| formula | space group | method | remark | result |
|---|---|---|---|---|
| SrEuPt₂Ge₆ | Amm2, No. 38 | PBEsol+U | - | mean density of states in a window of roughly ±0.2 eV centred on E_F 0.308 states/eV per atom; spin polarization around the Fermi energy 0.05 %; maximum atom-resolved spin moment 6.721 μ_B |
| Ba2SrMg | F-43m | r²SCAN | doubtful | mean density of states in a window of roughly ±0.2 eV centred on E_F 0.948 states/eV per atom; mean carrier speed at the Fermi energy 2.522 10⁵ m/s |